LDA gives Ge3Sn3N8 (P-6) an average electron effective mass of 0.21 mₑ.
r2SCAN+D3(BJ) predicts that a free-standing 2D crystal of P-gold(I) bromide (4 monolayers) (remark: doubtful) has an average electron effective mass of 0.67 mₑ.
r2SCAN+rVV10 gives Mg2SiGeO6 (R3) an average electron effective mass of 0.43 mₑ.
RPBE predicts that NaLiAg8Cl10 (P-1) has an average electron effective mass of 0.32 mₑ.
optB86b-vdW predicts that a free-standing 2D crystal of 3R-molybdenum disulphide (2 monolayers) (remark: doubtful) has an average electron effective mass of 0.78 mₑ.
PBE+D3(BJ) gives a free-standing 2D crystal of Cu2Bi2Al2S3Cl8 (P6_3/m) (2 monolayers) an average electron effective mass of 0.50 mₑ.
PBEsol gives CsRbK2Se6 (Cm) an average electron effective mass of 0.51 mₑ.
PBE gives In3Ga2P5 (I-4m2) an average electron effective mass of 0.06 mₑ.
PBE predicts that BaPbSr2Ti4O12 (P4/mmm) (remark: doubtful) has an average electron effective mass of 0.58 mₑ.
PBEsol predicts that Sn2GeSiO8 (C2) has an average electron effective mass of 0.46 mₑ.
optB88-vdW predicts that WMoSe4 (Pmma) has an average electron effective mass of 0.70 mₑ.
PW91 predicts that CdI2-type MgI2 (P-3m1) has an average electron effective mass of 0.49 mₑ.
LDA predicts that rhombohedral perovskite BiAlO3 has an average electron effective mass of 0.41 mₑ.
PBE+D3 predicts that SrCa3O4 (C2/m) (remark: doubtful) has an average electron effective mass of 0.55 mₑ.
LDA predicts that Sc2InCu3O6 (C2/m) has an average electron effective mass of 0.76 mₑ.
PBE+D3(BJ) gives a free-standing 2D crystal of In5GaTe2Se4 (Cm) (1-layer slab) an average electron effective mass of 0.17 mₑ.
r2SCAN predicts that a free-standing 2D crystal of InGaSe2 (Cm) (1-layer slab) has an average electron effective mass of 0.17 mₑ.
PBE gives BaSrHf2O6 (Cmmm) an average electron effective mass of 0.50 mₑ.
vdW-DF-C09 predicts that a sheet of Hf2ZrTiS8 (P2/m) (3 layers) (remark: doubtful) has an average electron effective mass of 0.54 mₑ.
PW91 gives cubic perovskite lithium barium fluoride an average electron effective mass of 0.59 mₑ.
PBE gives Y5InN6 (C2/m) an average electron effective mass of 0.29 mₑ.
PBE+D3(BJ) gives GaAsP2 (Cm) (remark: doubtful) an average electron effective mass of 0.29 mₑ.
PBE predicts that InGa3Al2P6 (P1) (remark: doubtful) has an average electron effective mass of 0.15 mₑ.
r2SCAN predicts that Ga6P2NAs3 (P31m) (remark: doubtful: the gap is so narrow that the bands may be inverted) has an average electron effective mass of 0.09 mₑ.
r2SCAN+D3(BJ) gives Sn3Se5S (R3) an average electron effective mass of 0.29 mₑ.
PBEsol gives SrCaMg2O8 (P-1) (remark: doubtful) an average electron effective mass of 1.65 mₑ.
WC predicts that BaSrF4 (R-3m) has an average electron effective mass of 0.50 mₑ.
PBE gives Cd4Se2STe (Pmm2) an average electron effective mass of 0.06 mₑ.
PBEsol gives In3AlO6 (Cm) an average electron effective mass of 0.19 mₑ.
PBE predicts that Li2CdSiO4 (C222_1) has an average electron effective mass of 0.48 mₑ.
MS2 gives InGa5P3Sb2As (Pm) an average electron effective mass of 0.08 mₑ.
r2SCAN+D3(BJ) predicts that a free-standing 2D crystal of rhombohedral tungsten disulfide (3 monolayers) has an average electron effective mass of 0.30 mₑ.